Simulation summary

Q: What does PET-OMAD-S (machine-learned potential) give for In4Al2P2Sb3As (Pm)?
A: The heat of formation is -0.16 eV atom⁻¹.

Task: estimate the LDA+U result for CuSiO3 (Pmma) (remark: not the ground state).
Answer: highest spin moment of any atom 0.694 Bohr magnetons

Q: What does LDA give for a neutral tellurium vacancy defect ($\mathrm{Vac_{Te}}$) (site 2 of 2) in rhombohedral La$_8$SbP$_3$Te$_4$ (R$\bar{3}$m, no. 166) (32-atom supercell, referenced to the pure elements) (remark: doubtful: it includes the strain energy of another functional's geometry)?
A: The formation enthalpy is 4.26 eV.

Q: What does SevenNet-0+D3(BJ) (machine-learned potential) give for a neutral lead vacancy defect ($\mathrm{Vac_{Pb}}$) (site 1 of 3) in orthorhombic SrPb$_3$Ti$_4$O$_{12}$ (Amm2, no. 38) (40-atom supercell, referenced to the pure elements)?
A: The formation enthalpy is 3.89 eV.

Q: What does r2SCAN+SOC give for the (100) surface of SrRuPF (P4/nmm) (14.0 Å film)?
A: The density of states within about 0.2 eV of the Fermi energy is 0.246 states/eV per atom.

Task: estimate the PBEsol result for Ta3MoSi2 (Fmm2).
Answer: bulk modulus B$_0$ 233 GPa

Task: estimate the PBEsol result for monoclinic Nb$_2$V$_2$W$_3$ (Cm, no. 8).
Answer: average volume per atom 15.4 A^3/atom

Q: What does r2SCAN give for the (001) surface of BaPtAl2 (Cmcm) (7.3 Å film)?
A: The work function Φ is 3.34 eV.